Calculated properties

Rb₂HgSnTe₄ (space group I4̄2m) by HSE06 -> calculated VBM–CBM gap 1.33 eV
alpha-gallia (space group R3̄c) by r2SCAN -> calculated derivative of the energy gap with respect to ln V -11.14 eV, pressure derivative of the band gap 47.6 meV per GPa, calculated derivative of the smallest direct bandgap with respect to ln V -11.81 eV
Sc₄SiN₃ (511) surface (space group C2/m) by r2SCAN -> work function 2.65 eV
ScIr2B2 (space group I4/mmm), (114) surface by r2SCAN -> work function 4.19 eV
Nb₂FeAl₃ (space group P6₃/mmc) by r2SCAN+DMFT at 600 K with a fixed double counting -> relative DMFT spectral weight of the magnetic ions at the poorer gap edge (taken as 0 for no gap or a gap set by a wide band) 0.00 %
YCl₃ (yttrium(III) chloride) (space group C2/m) by r2SCAN+rVV10 -> formation enthalpy -2.68 eV per atom; vs experiment: formation enthalpy = -1000 kJ/mol (single crystal, 298 K)
Ca₃Mn₂O₇ (space group Cmc2₁) by r2SCAN+U -> formation enthalpy -2.68 eV per atom
Sc₂Se₃ (scandium sesquiselenide) (space group Fddd) by r2SCAN+rVV10 -> bulk modulus B_0 54 GPa
In₃GaO₆ (space group Ia3̄) by HSE06 -> calculated VBM–CBM gap 2.75 eV
β-gallium oxide hydroxide by r2SCAN -> shear modulus 101 GPa, Young's modulus 249 GPa
La₂Co₂O₃S₂ (space group I4/mmm) by r2SCAN -> total magnetic moment per atom 0.00 μ_B/atom
C₂H₆Se₂ (space group Fdd2) by r2SCAN+D4 -> volume 12.5 Å^3/atom